Relaxed structures from a DFT study of Nb on Si's site at the Si core of the 90° Shockley partial in SiC (F-43m)

They can include metastable forms and reference structures, such as a clean host or a free molecule. Learned potentials proposed many of the starting structures, and made any amorphous part.

The defect in the dipole's cell (C288NbSi287, net moment 1 μB), relaxed in r2SCAN:
576
Lattice="15.0888 -15.1411 0.0158 16.9147 15.1411 -0.0209 0 0 12.3218" pbc="T T T"
C 8.442 -7.883 0.016
C 15.644 -5.362 0.004
C 20.927 -5.381 0.006
Si 22.7 -4.786 0.022
Si 6.592 -4.71 0.008
Si 17.432 -4.734 0.002
C 22.753 -2.9 0.023
C 27.845 -2.915 0.006
C 6.51 -2.83 0.005
Si 2.878 -2.196 0.008
Si 8.309 -2.174 0.018
Si 14.031 -2.195 0
C 2.633 -0.306 0.016
C 14.293 -0.311 0
C 16.279 2.213 -0.003
C 27.268 2.158 0.004
C 5.872 2.263 0.002
C 11.069 2.349 -0.002
Si 18.08 2.843 -0.006
Si 29.044 2.83 -0.008
Si 12.823 2.9 0.001
C 18.153 4.733 0
C 23.549 4.681 0.028
C 12.868 4.767 0.006
Si 25.351 5.33 0.004
Si 9.346 5.394 -0.008
Si 14.63 5.379 0.003
Si 19.949 5.353 0.004
C 9.341 7.248 0
C 14.637 7.257 0.006
C 19.964 7.25 0.001
Si 11.105 7.856 0.02
Si 16.401 7.889 -0.001
Si 21.752 7.882 0.006
C 11.082 9.718 0.048
C 16.363 9.776 -0.005
C 21.724 9.781 -0.004
Si 12.827 10.357 0.005
Si 18.127 10.41 -0.008
C 18.033 12.3 -0.017
C 7.744 -0.391 0.137
Si 6.023 0.371 0.08
Si 10.89 0.506 0.111
Si 23.544 2.756 0.064
Si 24.523 -2.323 0.169
C 25.057 -0.499 0.605
C 26.59 -0.493 1.314
Si 8.797 0.507 1.273
C 13.053 -12.935 1.544
Si 14.814 -12.295 1.548
C 14.738 -10.405 1.547
C 20.028 -10.36 1.536
Si 16.506 -9.77 1.546
C 11.13 -7.887 1.546
C 16.491 -7.884 1.545
C 21.774 -7.875 1.543
Si 12.929 -7.253 1.546
Si 18.262 -7.25 1.544
C 12.965 -5.351 1.545
C 18.292 -5.368 1.543
C 7.549 -5.303 1.547
Si 20.067 -4.753 1.545
Si 9.371 -4.676 1.521
Si 14.771 -4.728 1.544
C 20.15 -2.868 1.539
C 9.423 -2.76 1.478
C 14.879 -2.836 1.545
Si 11.337 -2.154 1.528
Si 16.697 -2.203 1.537
C 22.172 -0.382 1.488
C 16.939 -0.317 1.523
Si 18.763 0.311 1.497
Si 30.175 0.312 1.506
C 3.254 2.232 1.536
C 13.648 2.222 1.541
C 18.962 2.2 1.527
C 8.452 2.328 1.495
Si 20.796 2.804 1.532
Si 4.976 2.913 1.526
Si 15.426 2.851 1.54
Si 10.204 2.952 1.535
C 15.496 4.738 1.542
C 20.847 4.709 1.542
C 26.244 4.666 1.538
C 10.221 4.799 1.543
Si 6.694 5.412 1.518
Si 11.991 5.384 1.546
Si 17.275 5.368 1.54
C 22.666 7.25 1.548
C 17.29 7.259 1.54
Si 13.748 7.875 1.547
Si 19.07 7.89 1.54
C 13.713 9.751 1.548
C 19.038 9.785 1.535
Si 15.462 10.396 1.535
Si 20.817 10.428 1.535
C 15.37 12.282 1.522
Si 17.109 12.931 1.52
C 16.891 14.823 1.511
Si 11.131 -9.804 1.55
Si 23.545 -7.29 1.552
Si 7.544 -7.235 1.559
C 23.542 -5.442 1.56
Si 25.291 -4.836 1.625
C 3.817 -2.818 1.556
Si 21.924 -2.272 1.553
Si 26.965 -2.328 1.554
Si 5.6 -2.144 1.567
C 5.273 -0.26 1.635
C 11.737 -0.293 1.575
Si 3.455 0.345 1.572
Si 13.493 0.332 1.551
Si 26.269 2.727 1.551
Si 22.654 5.327 1.567
C 11.989 7.246 1.557
C 25.263 -2.993 1.715
C 24.384 2.107 1.655
Si 23.92 0.232 1.868
Si 8.611 -2.104 3.037
C 9.137 -0.276 2.956
C 29.278 -0.336 3.007
Si 21.342 0.269 3.018
Si 27.401 0.265 2.961
Si 7.576 2.957 3.031
C 15.71 -12.925 3.089
Si 17.459 -12.283 3.093
C 12.051 -10.423 3.087
C 17.392 -10.399 3.088
Si 13.834 -9.782 3.086
Si 19.146 -9.756 3.085
C 8.443 -7.888 3.095
C 13.823 -7.886 3.085
C 19.13 -7.885 3.085
Si 15.607 -7.255 3.084
Si 20.893 -7.27 3.084
Si 10.238 -7.237 3.086
C 15.645 -5.365 3.083
C 20.902 -5.413 3.087
C 10.261 -5.314 3.077
Si 22.668 -4.844 3.093
Si 12.082 -4.705 3.087
Si 17.431 -4.734 3.083
Si 6.652 -4.638 3.091
C 22.676 -3.018 3.089
C 27.847 -2.902 3.101
C 12.168 -2.805 3.095
C 17.535 -2.847 3.079
C 6.647 -2.664 3.088
Si 2.859 -2.199 3.087
Si 14.026 -2.19 3.088
Si 19.326 -2.223 3.076
C 2.602 -0.308 3.09
C 14.297 -0.306 3.102
C 19.548 -0.335 3.055
Si 0.811 0.323 3.071
Si 16.106 0.325 3.08
Si 10.892 0.352 3.108
C 11.023 2.241 3.067
C 16.288 2.213 3.076
C 21.659 2.156 3.095
C 27.243 2.163 3.063
C 5.821 2.355 3.072
Si 18.089 2.841 3.072
Si 29.032 2.819 3.058
Si 12.796 2.858 3.079
C 12.849 4.738 3.085
C 18.16 4.735 3.077
C 23.546 4.68 3.128
C 7.577 4.809 3.052
Si 25.352 5.326 3.086
Si 9.342 5.404 3.077
Si 14.62 5.365 3.083
Si 19.957 5.358 3.081
C 14.629 7.246 3.085
C 9.337 7.256 3.084
C 19.977 7.264 3.079
Si 11.107 7.849 3.103
Si 16.395 7.883 3.08
Si 21.771 7.904 3.084
C 11.09 9.701 3.129
C 16.357 9.77 3.076
C 21.762 9.829 3.074
Si 12.826 10.359 3.094
Si 18.121 10.405 3.072
C 18.02 12.294 3.063
Si 14.464 12.917 3.054
Si 6.004 0.502 3.21
Si 23.533 2.756 3.185
Si 24.357 -2.347 3.267
C 23.845 -0.513 3.731
Si 8.104 0.512 4.259
C 22.305 -0.502 4.404
C 26.734 -0.38 4.547
C 13.035 -12.938 4.621
Si 14.804 -12.299 4.627
C 14.732 -10.408 4.628
C 20.027 -10.361 4.633
Si 11.151 -9.784 4.629
Si 16.501 -9.772 4.628
C 11.142 -7.879 4.623
C 16.487 -7.885 4.626
C 21.776 -7.877 4.624
Si 18.257 -7.252 4.624
Si 23.545 -7.281 4.639
Si 7.544 -7.235 4.635
Si 12.936 -7.249 4.625
C 12.972 -5.352 4.622
C 18.286 -5.373 4.624
C 23.543 -5.427 4.645
C 7.55 -5.304 4.63
Si 20.06 -4.765 4.624
Si 9.367 -4.67 4.626
Si 14.775 -4.729 4.624
C 20.135 -2.891 4.621
C 3.802 -2.832 4.62
C 14.886 -2.839 4.623
C 9.408 -2.741 4.626
Si 21.906 -2.328 4.611
Si 26.959 -2.272 4.631
Si 16.699 -2.203 4.62
Si 5.57 -2.145 4.622
C 16.94 -0.317 4.618
Si 3.408 0.335 4.641
Si 13.455 0.34 4.646
Si 18.744 0.315 4.601
Si 30.147 0.309 4.569
C 3.25 2.23 4.621
C 13.644 2.223 4.621
C 18.95 2.205 4.616
C 8.437 2.322 4.559
Si 15.428 2.849 4.617
Si 20.776 2.819 4.62
Si 26.34 2.806 4.636
Si 4.975 2.911 4.622
Si 10.195 2.906 4.602
C 15.495 4.736 4.621
C 20.84 4.72 4.626
C 26.28 4.709 4.621
C 10.215 4.771 4.611
Si 22.648 5.339 4.648
Si 6.696 5.404 4.6
Si 11.984 5.373 4.627
Si 17.276 5.366 4.619
C 11.986 7.238 4.638
C 17.289 7.256 4.619
C 22.664 7.257 4.629
Si 13.747 7.868 4.627
Si 19.069 7.886 4.619
C 13.714 9.742 4.627
C 19.035 9.779 4.612
Si 15.46 10.396 4.615
Si 20.812 10.421 4.612
C 15.365 12.285 4.601
Si 17.104 12.931 4.6
C 16.877 14.823 4.582
Si 25.3 -4.825 4.684
C 25.277 -2.973 4.739
Si 11.305 -2.153 4.652
C 5.154 -0.282 4.671
C 11.616 -0.271 4.69
C 24.558 2.141 4.74
Si 24.989 0.259 4.953
C 7.805 -0.295 5.95
Si 21.514 0.26 6.048
C 10.275 -5.339 6.149
Si 8.312 -2.149 6.088
C 19.635 -0.337 6.102
C 29.36 -0.339 6.127
Si 27.566 0.263 6.081
C 21.691 2.157 6.137
C 5.872 2.256 6.144
Si 7.587 2.936 6.109
C 7.577 4.792 6.132
C 18.025 12.296 6.143
Si 14.469 12.908 6.143
C 15.704 -12.926 6.168
Si 17.453 -12.284 6.17
C 12.054 -10.415 6.172
C 17.392 -10.396 6.168
Si 13.836 -9.778 6.171
Si 19.145 -9.74 6.164
C 8.443 -7.886 6.175
C 13.823 -7.882 6.168
C 19.135 -7.867 6.165
Si 15.607 -7.253 6.168
Si 20.905 -7.253 6.165
Si 10.243 -7.247 6.163
C 15.644 -5.362 6.167
C 20.926 -5.38 6.168
Si 22.699 -4.785 6.184
Si 6.597 -4.702 6.168
Si 12.09 -4.716 6.163
Si 17.432 -4.733 6.165
C 22.753 -2.9 6.184
C 27.844 -2.916 6.168
C 6.518 -2.812 6.158
C 12.196 -2.823 6.163
C 17.538 -2.844 6.162
Si 2.867 -2.198 6.167
Si 14.036 -2.196 6.164
Si 19.337 -2.22 6.153
C 2.6 -0.311 6.183
C 14.306 -0.313 6.164
Si 0.802 0.321 6.16
Si 16.1 0.324 6.152
Si 6.035 0.357 6.164
C 16.282 2.213 6.159
C 27.268 2.157 6.166
C 11.081 2.356 6.152
Si 18.082 2.843 6.155
Si 23.544 2.755 6.225
Si 29.043 2.829 6.154
Si 12.831 2.904 6.16
C 18.155 4.734 6.161
C 23.549 4.681 6.188
C 12.87 4.769 6.166
Si 25.352 5.328 6.164
Si 9.343 5.389 6.15
Si 14.632 5.381 6.163
Si 19.95 5.354 6.165
C 9.339 7.244 6.159
C 14.636 7.257 6.166
C 19.965 7.252 6.162
Si 11.103 7.853 6.181
Si 16.4 7.888 6.16
Si 21.754 7.885 6.166
C 11.08 9.716 6.208
C 16.361 9.775 6.155
C 21.727 9.785 6.154
Si 12.826 10.356 6.166
Si 18.124 10.408 6.152
Si 24.523 -2.323 6.331
Si 10.93 0.508 6.271
C 25.056 -0.5 6.766
Si 8.826 0.5 7.27
C 26.59 -0.493 7.476
C 9.401 -2.765 7.593
C 22.172 -0.381 7.65
C 8.458 2.312 7.624
C 13.053 -12.935 7.707
Si 14.814 -12.295 7.711
C 14.738 -10.406 7.71
C 20.029 -10.364 7.69
Si 11.131 -9.804 7.713
Si 16.506 -9.771 7.709
C 11.13 -7.887 7.709
C 16.491 -7.884 7.707
C 21.775 -7.882 7.701
Si 12.929 -7.253 7.709
Si 18.262 -7.25 7.707
Si 23.545 -7.293 7.712
Si 7.542 -7.239 7.717
C 12.965 -5.351 7.709
C 18.292 -5.368 7.705
C 23.541 -5.444 7.72
C 7.545 -5.311 7.703
Si 20.067 -4.753 7.708
Si 9.362 -4.68 7.662
Si 14.771 -4.728 7.708
C 20.149 -2.869 7.701
C 3.815 -2.822 7.711
C 14.879 -2.835 7.709
Si 21.924 -2.272 7.714
Si 26.964 -2.329 7.715
Si 5.596 -2.156 7.714
Si 16.697 -2.203 7.7
Si 11.327 -2.146 7.684
C 5.292 -0.273 7.734
C 11.762 -0.288 7.733
C 16.941 -0.317 7.687
Si 3.465 0.34 7.709
Si 13.507 0.335 7.713
Si 18.764 0.311 7.659
Si 30.174 0.312 7.673
C 3.256 2.228 7.688
C 13.652 2.225 7.701
C 18.962 2.2 7.689
Si 26.269 2.727 7.712
Si 20.796 2.804 7.694
Si 4.976 2.908 7.671
Si 15.429 2.853 7.701
Si 10.203 2.952 7.684
C 15.497 4.739 7.703
C 20.846 4.708 7.703
C 26.244 4.665 7.699
C 10.221 4.799 7.7
Si 22.653 5.326 7.727
Si 6.698 5.401 7.673
Si 11.991 5.384 7.705
Si 17.276 5.369 7.701
C 11.989 7.246 7.718
C 22.665 7.248 7.709
C 17.29 7.259 7.701
Si 13.748 7.875 7.708
Si 19.069 7.889 7.7
C 13.713 9.751 7.709
C 19.037 9.784 7.695
Si 15.462 10.396 7.696
Si 20.815 10.425 7.693
C 15.37 12.282 7.684
Si 17.109 12.931 7.683
C 16.89 14.822 7.681
Si 25.291 -4.837 7.786
C 24.384 2.107 7.817
C 25.263 -2.994 7.875
Si 23.92 0.232 8.029
C 9.147 -0.339 8.907
Si 27.401 0.265 9.123
C 15.717 -12.926 9.25
C 12.051 -10.422 9.25
C 17.397 -10.403 9.248
Si 13.834 -9.782 9.248
Si 19.152 -9.762 9.244
C 13.823 -7.886 9.247
C 19.132 -7.889 9.245
Si 15.608 -7.255 9.247
Si 20.896 -7.275 9.243
Si 10.234 -7.231 9.247
C 15.645 -5.365 9.245
C 20.903 -5.417 9.247
C 10.251 -5.299 9.235
Si 6.644 -4.654 9.246
Si 12.077 -4.7 9.246
Si 17.431 -4.735 9.245
C 17.535 -2.847 9.241
C 6.634 -2.697 9.235
Si 2.87 -2.199 9.248
Si 14.022 -2.188 9.249
Si 19.326 -2.223 9.238
Si 8.583 -2.137 9.155
C 19.548 -0.335 9.217
C 29.278 -0.336 9.171
Si 0.829 0.324 9.233
Si 16.107 0.325 9.244
Si 21.342 0.268 9.179
Si 10.879 0.364 9.236
C 16.287 2.213 9.239
C 27.244 2.164 9.225
C 5.815 2.347 9.214
C 11.02 2.254 9.224
Si 18.088 2.841 9.234
Si 29.033 2.819 9.221
Si 7.575 2.921 9.184
Si 12.795 2.864 9.236
C 12.851 4.743 9.245
C 18.159 4.735 9.239
C 7.581 4.792 9.203
Si 25.352 5.326 9.246
Si 9.341 5.4 9.235
Si 14.621 5.367 9.242
Si 19.956 5.356 9.243
C 14.63 7.248 9.246
C 9.338 7.254 9.244
C 19.974 7.261 9.24
Si 16.397 7.884 9.241
Si 21.768 7.899 9.245
C 16.36 9.772 9.237
C 21.756 9.82 9.234
Si 18.124 10.407 9.233
C 18.027 12.297 9.224
Si 14.465 12.918 9.216
Si 17.468 -12.287 9.251
C 8.441 -7.887 9.256
Si 22.669 -4.845 9.253
C 22.676 -3.019 9.25
C 27.848 -2.902 9.262
C 12.158 -2.8 9.254
C 2.638 -0.306 9.25
C 14.299 -0.305 9.267
Si 6.043 0.489 9.272
C 21.659 2.156 9.257
Si 23.533 2.756 9.346
C 23.546 4.68 9.289
Si 11.107 7.849 9.263
C 11.09 9.701 9.29
Si 12.826 10.36 9.255
Si 24.357 -2.348 9.428
C 23.845 -0.514 9.892
C 22.305 -0.502 10.565
Nb 8.172 0.344 10.552
C 26.733 -0.38 10.708
Si 30.154 0.31 10.729
C 8.441 2.399 10.74
C 16.89 14.824 10.741
C 13.039 -12.938 10.782
Si 14.81 -12.3 10.787
C 14.735 -10.409 10.789
C 20.035 -10.369 10.792
Si 11.149 -9.781 10.79
Si 16.505 -9.774 10.788
C 11.139 -7.873 10.784
C 16.489 -7.887 10.787
C 21.779 -7.882 10.784
Si 18.259 -7.255 10.784
Si 23.547 -7.282 10.8
Si 7.542 -7.237 10.796
Si 12.934 -7.247 10.785
C 18.287 -5.376 10.785
C 23.544 -5.428 10.806
C 7.544 -5.307 10.79
C 12.969 -5.349 10.781
Si 20.061 -4.767 10.784
Si 25.3 -4.825 10.845
Si 9.353 -4.66 10.788
Si 14.774 -4.728 10.784
C 20.136 -2.893 10.781
C 3.815 -2.827 10.782
C 14.883 -2.839 10.783
C 9.382 -2.706 10.792
Si 21.907 -2.329 10.772
Si 26.959 -2.272 10.792
Si 5.592 -2.158 10.78
Si 16.697 -2.203 10.781
Si 11.29 -2.145 10.808
C 5.253 -0.273 10.827
C 11.586 -0.265 10.839
C 16.939 -0.318 10.781
Si 3.458 0.343 10.797
Si 13.442 0.344 10.803
Si 18.743 0.315 10.763
C 3.261 2.229 10.782
C 13.637 2.226 10.782
C 18.949 2.205 10.778
Si 15.424 2.849 10.778
Si 20.776 2.818 10.781
Si 26.339 2.807 10.797
Si 4.987 2.902 10.779
Si 10.203 2.929 10.767
C 15.494 4.737 10.782
C 20.839 4.719 10.787
C 26.279 4.711 10.782
C 10.226 4.789 10.773
Si 22.647 5.338 10.809
Si 6.704 5.396 10.757
Si 11.99 5.381 10.788
Si 17.275 5.366 10.78
C 11.991 7.244 10.8
C 17.289 7.257 10.78
C 22.662 7.255 10.79
Si 13.75 7.872 10.788
Si 19.069 7.886 10.78
C 13.717 9.745 10.788
C 19.037 9.782 10.773
Si 15.463 10.398 10.776
Si 20.815 10.421 10.773
C 15.37 12.288 10.762
Si 17.111 12.933 10.761
C 25.278 -2.973 10.9
C 24.558 2.141 10.901
Si 24.988 0.259 11.114
Si 21.514 0.259 12.209
Si 27.567 0.264 12.241
C 15.711 -12.926 12.328
Si 17.46 -12.284 12.332
C 12.054 -10.414 12.331
C 17.396 -10.397 12.328
Si 13.837 -9.777 12.33
Si 19.15 -9.744 12.324
C 13.823 -7.882 12.327
C 19.138 -7.87 12.324
Si 15.608 -7.253 12.327
Si 20.907 -7.254 12.324
Si 10.24 -7.241 12.324
C 10.268 -5.326 12.312
Si 12.087 -4.712 12.321
C 12.19 -2.819 12.319
C 17.538 -2.844 12.321
Si 19.337 -2.221 12.313
C 19.635 -0.338 12.262
C 29.361 -0.339 12.284
Si 0.818 0.323 12.315
Si 16.093 0.324 12.312
C 21.691 2.157 12.298
Si 7.587 2.951 12.289
C 7.578 4.804 12.307
Si 14.47 12.909 12.302
